[r2SCAN] orthorhombic intermetallic ScAl (Cmcm): average formation energy E_f for a vacancy set = 1.88 eV